Formula	Symmetry	System	Theory	Remark	Result
gaseous RhCp(SMe2)	-	name: (cyclopentadienyl)(dimethyl sulfide)rhodium	G0W0@ωB97X-D3(BJ)//ωB97X-D3(BJ)	not checked against measurements; a ground state's spin is unsure	BE of occupied level 19 (levels counted from the highest, degeneracies grouped) 14.7 eV; BE of occupied level 20 (levels counted from the highest, degeneracies grouped) 15.1 eV; BE of occupied level 21 (levels counted from the highest, degeneracies grouped) 15.7 eV; BE of occupied level 22 (levels counted from the highest, degeneracies grouped) 17.0 eV; BE of occupied level 23 (levels counted from the highest, degeneracies grouped) 17.4 eV; BE of occupied level 24 (levels counted from the highest, degeneracies grouped) 20.1 eV
clean AlN(10$\bar{1}$0)	-	N atom (in C3H8N; bonded to 2 C, and to Al of the surface) of reacted Hf(NEtMe)4 (split into C9H24HfN3 (on Al and N) and C3H8N (on Al)), areal coverage of 0.59 per square nanometer	r2SCAN on r2SCAN+rVV10 geometries	other products may be lower	Q$_{Bader}$ of N (ground state) -1.44 e; Bader charge on core-ionised N, counting the hole's positive charge -1.28 e; core-hole-induced increase in the adsorbate's Bader electron count (overestimates CT) 0.19
amorphous In-Ga-Zn oxide (In:Ga:Zn = 1:3:2)	-	Ga atom (with a share of the trapped electrons; neighbours O at 1.86, 1.87 and 1.92 Å; nearest metal Zn at 2.62 Å; 1.54 Å from the defect) at an O vacancy (charge 0; the missing O was bonded to 2 Ga and 1 Zn; nearest metals Ga at 1.5 Å, Ga at 1.5 Å, Zn at 2.0 Å, Ga at 2.9 Å and Zn at 3.5 Å)	DFT (r2SCAN)	not checked against measurements; a learned potential made the glass; with the core hole its sign may differ	Ga 1s XPS binding energy shift (initial-state approximation) referenced to the mean of all Ga sites in the defect-free film 0.59 eV; initial-state gallium 1s core-electron binding energy minus that of the same atom without the defect 0.39 eV
SiO2 on the polar faces of 4H-SiC	-	Si atom (bonded to 1 N at 1.78 Å and 3 C at 1.91 to 1.94 Å; bonded to the added N; 1.3 Å into the 4H-SiC from the interface at the C face (000-1) of 4H-SiC) at a C dangling bond (backed by three Si) with N in place of the C (charge 0; 0.9 Å into the 4H-SiC from the interface at the C face (000-1) of 4H-SiC) in a stack	hybrid DFT (HSE06)	one small model of the interface	IAO partial charge on Si in the ground state 1.15 e
prereaction complex for gas-phase formation of TaBr$_{3}$F$_{2}$ and HBr from TaBr$_{4}$F and HF by protonolysis	-	total electron spin 0	PW6B95-D3(BJ)//ωB97X-D3(BJ)	not checked against measurements	ΔH(298 K) relative to separated reactants -25.3 kJ mol⁻¹
a-InGaO (In:Ga = 1:1)	-	In atom (bonded to 5 O; 3.95 Å from the defect) at interstitial H (charge -1; as H on metal; nearest metals Ga at 1.5 Å, Ga at 2.6 Å, Ga at 2.9 Å, In at 2.9 Å and Ga at 3.0 Å)	LAK on r2SCAN geometries	such values missed their lab check, which had only other elements; a learned potential made the glass; usually not the lowest form at this charge; includes a lasting rearrangement of the glass	¹¹⁵In NMR quadrupolar coupling parameter C_Q 181 MHz
the gas-phase ligand exchange Hf(N(CH3)2)3Cp + AlH3 → HfH(N(CH3)2)3 + AlH2Cp	-	-	ωB97M-V//ωB97X-D3(BJ)	not checked against measurements	molar reaction enthalpy Δ$_{r}$H at T = 298 K 88.5 kJ mol⁻¹; ΔG$_{r}$ at 1 bar and 100 °C 73.6 kJ mol⁻¹; ΔG$_{r}$ at 1 bar and 200 °C 69.6 kJ mol⁻¹; ΔG$_{r}$ at 1 bar and 300 °C 65.6 kJ mol⁻¹; ΔG$_{r}$ at 1 bar and 400 °C 61.7 kJ mol⁻¹
gas-phase dissociative electron attachment e⁻ + LaCp2(SiH3) → LaCp2 + SiH3⁻	-	-	r2SCAN-D4//ωB97X-D3(BJ)	not checked against measurements	thermochemical threshold at 0 K 1.10 eV
HI(ads) → H(ads) + I(ads) over Mo(110) at 3.6 nm⁻² PF$_{3}$ precoverage	-	A = 1.12 nm²	harmonic transition-state theory on RPBE//rev-vdW-DF2	any barrier to entering the layer is left out; the saddle is mainly another motion than the bond's breaking	log10 of the unblocked reaction probability per gas-surface encounter at 300 °C (no blocking by the layer) -0.1
a-GaZnO (Ga:Zn = 1:2)	-	Zn atom (bonded to 5 O; to 4 O without the defect; 3.46 Å from the defect) at an O vacancy (charge +2; the missing O was bonded to 1 Ga and 3 Zn; nearest metals Ga at 1.8 Å, Zn at 2.2 Å, Zn at 2.3 Å, Zn at 2.3 Å and Zn at 3.1 Å)	HSE06 on r2SCAN geometries	such values missed their lab check; a learned potential made the glass	⁶⁷Zn quadrupole coupling C_Q (eQV_zz/h) 15.5 MHz
HfSiO4	I41/amd	K on Hf's site, with the pure elements as reservoirs	rev-vdW-DF2 with HSE06 band edges	not checked against measurements	defect formation energy E^f for a mid-gap Fermi level 8.85 eV; preferred defect charge q with the electron chemical potential at mid-gap -3 e
a-GaZnO (Ga:Zn = 1:1)	-	O atom (of a hydroxyl; neighbours Ga at 1.88 Å (which has 5 O), Zn at 2.02 Å (4 O); H at 0.994 Å; 0.99 Å from the defect) at interstitial H (charge +1; as a hydroxyl; nearest metals Zn at 2.2 Å, Ga at 2.3 Å, Zn at 2.4 Å, Zn at 2.6 Å and Ga at 2.6 Å)	r2SCAN with half a core hole	such values missed their lab check; a learned potential made the glass	oxygen K-edge absorption threshold shift ΔE relative to the same atom in the absence of the defect 2.14 eV; change in oxygen K-edge X-ray absorption centroid energy from that of the same atom without the defect 1.30 eV
rutile GeO2 (P42/mnm) with Cl on 2.08% of the O sites (1.5×10²¹ cm⁻³)	-	periodic array of neutral dopants, at the undoped r2SCAN lattice, no spin-orbit coupling	DFT (r2SCAN)	not checked against measurements	carrier group velocity at the Fermi surface divided by that of the pristine host band, corrected for the array's zone folding 0.99; fraction of spectral weight remaining in the unfolded band at the Fermi surface (FS) 93 %; proportion of the band's wavefunction weight on Cl sites at E = E$_{F}$ 1.9 %; projection of the pristine host band onto the atom the dopant replaces, at the Fermi surface 0.9 %
monoclinic HfO2	P21/c	Sc on Hf's site next to interstitial H, in its lowest form at each charge	HSEsol	not checked against measurements	relaxation volume at charge +1, Fermi level at the top of the valence band -0.1 Å³; V$_{rel}$ (q = +1, E$_{F}$ = CBM) 1.7 Å³
underdense amorphous InGaZnO$_{4}$ of density 5.24 g/cm³	-	O atom (bonded to 2 In and 2 Zn; 3.05 Å from the defect) at an O vacancy with one H 2.8 Å away (charge -1; as H on metal; the missing O was bonded to 2 Ga and 2 Zn; the metals nearest to the vacant site are Ga at 1.5 Å, Ga at 1.6 Å, Zn at 2.5 Å, Zn at 2.8 Å and Ga at 3.6 Å)	HSE06 on r2SCAN geometries	such values missed their lab check; a learned potential made the glass; metals trap two of the electrons, and in HSE06 such forms are almost never as stable as charge +1	¹⁷O quadrupolar coupling constant C_Q 6.58 MHz
bond cleavage in SiBr$_{3}$CH$_{3}$* to yield SiBr$_{3}$* and CH$_{3}$* on the Si-terminated HfSi(210) slab (bulk cell with b < c < a)	-	-	RPBE//rev-vdW-DF2	the path may rise further; only an estimate, as no saddle converged; further bonds break past the saddle	energy barrier for the surface reaction from the adsorbed initial state 0.05 eV; transition-state energy referenced to the vapor-phase reactant 0.13 eV